DFT results

DD-RSH-CAM predicts that Zn-site As (As_Zn) in cubic ZnSe has a shortest As–Se bond length, q = +3 of 2.36 Å, a distance of the As atom from the lattice site, charge +3 of 0.02 Å, a shortest As–Se bond length, q = +2 of 2.45 Å, a distance of the As atom from the lattice site, charge +2 of 0.04 Å, a shortest As–Se bond length, q = +1 of 2.50 Å and a distance of the As atom from the lattice site, charge +1 of 0.15 Å.